Q: What does DFT-r2SCAN give for Al at the Σ7 (321)[-111] symmetric tilt grain boundary in fcc Ir (substituting for Ir 0.5 Å from the boundary plane, one solute atom per 0.83 nm²) (remark: this method missed its lab check)?
A: The solute segregation energy, referenced to a substitutional site in bulk Ir (negative values favour segregation) is 0.02 eV.

Task: estimate the ωB97M-V//ωB97X-D3(BJ) result for the gas-phase dissociation Y(NHMe)3⁻ → Y(NHMe)2⁻ + NHMe (remark: not checked against measurements).
Answer: fragmentation energy at 0 K 3.24 eV

Task: estimate the HSE06 ΔSCF on r2SCAN+rVV10 geometries result for a Ta atom (in C12H29N3Ta; bonded to 3 N, and to 3 O of the surface) of the adsorbed product of the step O-H* + Ta(NtBu)(NEt2)3 → O-Ta(NtBu)(NEt2)2* + HNEt2 on hydroxylated α-Al2O3(0001) termination with 15.3 μ-OH/nm² (coverage 0.73 × 10¹⁴ cm⁻²) (remark: its lab check passed, but had no case like this; its calibration, in a metal, may not carry over; the product may have lower forms; less sure for a transition metal in a compound).
Answer: Ta 4f7/2 binding energy (referenced to the vacuum level of the adsorbate-free surface, calibrated to one measured line) 28.21 eV

Q: What does LAK on r2SCAN geometries give for an O atom (bonded to 1 In and 2 Ga; 2.79 Å from the defect) at interstitial H (charge -1; as H on metal; nearest metals In at 1.9 Å, In at 1.9 Å, In at 2.8 Å, Ga at 3.0 Å and Ga at 3.1 Å) in non-crystalline In–Ga–Zn oxide with [In]:[Ga]:[Zn] = 2:3:1 (remark: such values missed their lab check; a learned potential made the glass; usually not the lowest form at this charge; includes a lasting rearrangement of the glass)?
A: The ¹⁷O quadrupole coupling C_Q (eQV_zz/h) is 5.13 MHz.

Task: estimate the optB86b-vdW on r2SCAN geometries result for vacancy-mediated migration of Fe in HfN in Fm-3m (substitutional on the N site, paired with V_N) (remark: not checked against measurements).
Answer: solute–vacancy binding enthalpy at 0 K (positive when the pair is bound) 0.07 eV

Q: What does DFT-r2SCAN give for an interstitial Ti in organosilicate glass (SiCOH) with a methyl-to-Si ratio of 1 (net charge 0, mean of the cells) (remark: not checked against measurements; the glass is a bond-switching model; a saddle is unconfirmed; an electronic state is unsure; a lower path may be missing; charge or spin leaves the guest in some cells)?
A: The migration barrier over 10 Å from the lowest-energy site is 4.12 eV.

Task: estimate the DFT-r2SCAN result for Ge migration by the interstitial mechanism in zinc-blende GaAs in F-43m (path: the lowest for long-range travel, charge 0) (remark: this method missed its lab check).
Answer: migration volume (positive if pressure raises the barrier) -3.7 Å^3, strain derivative of the migration barrier for biaxial strain in the (001) plane (tensile positive), minimum over orientations 15 meV/%, strain derivative of the migration barrier for biaxial strain in the (001) plane (tensile positive), maximum over orientations 28 meV/%, min. dE_m/dε over orientations (uniaxial stress ∥ [110], tensile ε > 0) -2 meV/% and largest (most positive) strain coefficient of the migration energy among orientations, under uniaxial tension along [110] 26 meV/%

Q: What does DFT-PBEsol give for the band of the wag of NH2 bonded to two Si (one mode per cell) at the reacting site after the step N-MoF5* + N2H4 → N-MoF4(NHNH2)* + HF (earlier: MoF6 binds at N-H and loses F as HF; one surface proton had also moved) on β-Si3N4(0001) surface terminated with 6.0 NH2 and 6.0 NH per nm² (simulation cell of 1.5 nm²) (remark: not checked against measurements; the product may have lower forms)?
A: The infrared band strength per cell for out-of-plane polarisation is 15 km/mol.

Q: What does r2SCAN on HSE06 geometries give for a Zr dopant on an Y site neighboring a Ge dopant on an Y site (Zr_Y–Ge_Y) in cubic Y2O3 (charge +1, spin 1/2, on the Y site with 6 O at a mean 2.28 Å and the Y site with 6 O at a mean 2.28 Å, about C1 symmetry, nucleus: Y with 6 O at 2.22 to 2.37 Å, 3.81 Å from the atom with the most spin) (remark: this charge is never the stable one)?
A: The Voronoi spin population of the atom is 0.009 electrons.

Task: estimate the rev-vdW-DF2 result for the reaction SiClN(CH3)2* → SiN(CH3)2* + Cl* on Si-terminated HfSi(210) (axes b < c < a).
Answer: length of the breaking Si-Cl bond in the transition state 2.73 Å, ν‡ (magnitude of the imaginary frequency, fixed slab) 89 cm⁻¹, net Bader charge of the adsorbate at the transition state -0.79 e and zero-point energy correction to the forward activation energy -0.03 eV

Q: What does HSE06 ΔSCF on r2SCAN+rVV10 geometries give for an O atom (bonded to H and C, and to La of the surface; donating an H bond to O) of intact adsorbed HCOOH on La2O3(0001) (hexagonal, hydroxylated, 10.0 OH/nm²) (coverage 0.83 × 10¹⁴ cm⁻²) (remark: not checked against measurements; one of several forms of this termination; the surface is metastable, as it has a lower form; at best metastable, as a reacted form is lower; a bond of the surface opens; a little less sure, as it converged slowly)?
A: The change in oxygen 1s binding energy from that of oxygen bonded to hydrogen and carbon in HCOOH vapor is -4.76 eV.

Q: What does r2SCAN molecular dynamics give for the recoil ejection of P from the surface of bare (110)-oriented InP surface (single trajectory, 6.967 eV given to the P 0.01 Å lower than the top atom of the slab (3 P-In bonds to the surface), directed 50° off the outward normal along a random unobstructed azimuth, 1.47 nm² lateral cell, 0 K)?
A: The maximum force opposing ejection of the P atom is 1.75 eV/Å, the P rise at F_max is 1.58 Å, the emission angle with respect to the normal at the moment the phosphorus escapes the surface is 66 °, the lateral kinetic energy of the P atom as it clears the surface is 0.83 eV, the lattice kinetic energy as the departing P atom clears the slab is 0.78 eV and the max atomic displacement (slab atoms, at the time of P escape) is 0.71 Å.

Q: What does transition-state theory on r2SCAN+rVV10 with PBEsol's prefactor give for a F adatom on Ru(10-10) (remark: this method missed its lab check on barriers; the slab's magnetism may be an artefact)?
A: The hopping rate per path in the second easiest direction at 25 °C is 1400 s⁻¹, the hopping rate per path in the second easiest direction at 100 °C is 120000 s⁻¹, the hopping rate per path in the second easiest direction at 250 °C is 2.1e+07 s⁻¹ and the hopping rate per path in the second easiest direction at 400 °C is 3.7e+08 s⁻¹.

Task: estimate the rev-vdW-DF2 result for the transition state for diffusion of F into the Si/Ti-terminated C54-TiSi2(131) surface (axes a < b < c, the most weakly bound atom of an adsorbed layer of 5.4 F atoms/nm² (4 per cell), with the others left on the surface, between its most stable site up to 2.15 Å deep and that 2.15 to 4.3 Å deep) (remark: the saddle leads to a state with a displaced host atom).
Answer: maximum host displacement Δr_max due to all F atoms in the cell 0.73 Å and energy cost of the host-lattice distortion caused by all F atoms in the cell together 2.35 eV

Q: What does r2SCAN on HSE06 geometries give for a Si dopant on a Hf site neighboring a C dopant on an O site (Si_Hf–C_O) in ferroelectric orthorhombic HfO2 (+1 charge state, spin-1/2, at the O site with 4 Hf neighbors at an average distance of 2.18 Å, near-C1 symmetry) (remark: the electron may be partly the host's own)?
A: The spin population summed over all C atoms is 0.72 electrons, the spin population summed over all Hf atoms is 0.04 electrons, the spin population summed over all O atoms is 0.22 electrons and the spin population summed over all Si atoms is 0.02 electrons.

Q: What does LAK on r2SCAN geometries give for an O atom (bonded to 4 In; 2.85 Å from the defect) at interstitial H (charge -1; as a hydroxyl; nearest metals In at 2.6 Å, In at 2.7 Å, In at 2.7 Å, In at 2.7 Å and In at 2.9 Å) in In2O3 in the amorphous state (remark: such values missed their lab check; a learned potential made the glass; it may ionize in a larger cell; metals trap two of the electrons, and in HSE06 such forms are almost never as stable as charge +1)?
A: The ¹⁷O quadrupole coupling C_Q (eQV_zz/h) is 1.26 MHz.

Task: estimate the HSE06 on r2SCAN geometries result for an O atom (bonded to 1 In and 3 Zn; 3.00 Å from the defect) at an O vacancy holding one H (charge +1; as H on metal; the missing O was bonded to 4 Zn; nearest metals Zn at 1.9 Å, Zn at 1.9 Å, Zn at 1.9 Å, Zn at 2.2 Å and Ga at 3.4 Å) in amorphous In-Ga-Zn oxide (In:Ga:Zn = 5:1:6) (remark: such values missed their lab check; a learned potential made the glass).
Answer: ¹⁷O quadrupole coupling C_Q (eQV_zz/h) 1.71 MHz

Task: estimate the r2SCAN on r2SCAN+rVV10 geometries result for one N2 molecule in HfAl2O5 in the amorphous state (remark: not checked against measurements; a learned potential made the glass; for the intact gas, which may also react with the glass; in some cells counted from a lower form of the glass).
Answer: solution energy E_sol at the lowest-energy site (gas-phase reference, negative = bound, median over 5 simulation cells) 1.20 eV

Task: estimate the LAK with a full core hole on r2SCAN geometries result for an O atom (neighbours Ga at 1.86 Å (which has 4 O), Ga at 1.89 Å (4 O), Zn at 1.96 Å (4 O); 3.16 Å from the defect) at an O vacancy (charge +2; the missing O was bonded to 2 Ga and 1 Zn; nearest metals Zn at 2.7 Å, Ga at 2.7 Å, Ga at 3.1 Å, Zn at 3.7 Å and Ga at 3.8 Å) in amorphous Ga-Zn oxide (Ga:Zn = 1:1) (remark: such values missed their lab check; a learned potential made the glass).
Answer: E_onset(with defect) − E_onset(without defect) for the same atom's O K-edge absorption -0.30 eV and O K-edge XAS centroid shift vs. the same atom in the defect-free structure -0.11 eV

Q: What does rev-vdW-DF2 give for adsorbed CF2C(O)CHC(CF3)O on θ-CuAl2(101) with mixed Al/Cu termination?
A: The shortest adsorbate-to-substrate O–Al bond distance is 1.80 Å, the length of the longest O-C bond within the adsorbed species is 1.39 Å, the largest C-C bond length inside the adsorbate is 1.51 Å and the length of the longest C-F bond within the adsorbed species is 1.37 Å.

Task: estimate the DFT-PBEsol result for the band of the antisymmetric C-H stretch of CH3 bonded to Si (6 modes per cell) at the reacting site after the step O-H* + SiMe3(NMe2) → O-SiMe3* + HNMe2 on Si0.5Ge0.5(100), with OH on each dimer's Si and H on its Ge, on alternate sides of the row (simulation cell of 1.2 nm²) (remark: not checked against measurements; one random arrangement of the alloy; the product may have lower forms).
Answer: infrared band strength per cell for out-of-plane polarisation 5.7 km/mol

Task: estimate the DD-PBE0 on HSE06 geometries result for a substitutional Au atom neighboring a substitutional Al atom (Au_Si–Al_Si) in Si (charge 0, spin 1, about C3v symmetry, nucleus: Si with 4 Si at 2.35 to 2.36 Å, 5.94 Å from the atom with the most spin, mean of 6 alike) (remark: the ground state is unsure; the isotropic part lacks core polarization).
Answer: isotropic HFCC of ²⁹Si -7.74 MHz and anisotropic HF interaction constant b for ²⁹Si (defined by A∥ = a + 2b) -2.16 MHz

Q: What does harmonic transition-state theory on RPBE//rev-vdW-DF2 give for the reaction AlCl3* → AlCl2* + Cl* on Al/Sc-terminated Al3Sc(111) precovered with 2.5 (MeCp) per nm² (2.03 nm² cell) (remark: the surface itself rearranges; the layer rearranges into a higher form than its reference, and a lower one may exist; an adsorbed state may be short-lived; it may split as it lands; the saddle has no imaginary mode on a rigid slab; may include a further rebuilding of the surface; may be too fast, as any rise to the separated fragments isn't counted; the reactant is unbound in this method, so this means little)?
A: The log₁₀ of the forward rate constant kf (s⁻¹) at 200 °C is 11.1, the log₁₀ of the forward rate constant kf (s⁻¹) at 300 °C is 11.3 and the log₁₀ of the forward rate constant kf (s⁻¹) at 400 °C is 11.4.

Q: What does DFT-r2SCAN give for an ordered alloy with Bi on 1 of 16 Ge sites in Ge in Fd-3m (neutral Ge15Bi cell of symmetry F-43m, in tension along [111], other stresses relaxed) (remark: the structure may change to another form before the highest stress)?
A: The transverse strain ε_[1-10] under an applied tensile strain of 12.5% is -1.5 %, the transverse strain ε_[1-10] under an applied tensile strain of 15% is -2.1 %, the transverse strain ε_[1-10] under an applied tensile strain of 17.5% is -2.2 %, the transverse strain ε_[1-10] under an applied tensile strain of 18.8% is -2.3 % and the transverse strain ε_[1-10] under an applied tensile strain of 20% is -2.3 %.